Fe₄Co₃Pt (P4/mmm, #123), (100)-plane biaxial strain: -1%
functional: EAM (force field)
strain-induced change in total energy: 1.208 meV atom⁻¹
average in-plane normal stress (+ tensile, − compressive): -1.667 GPa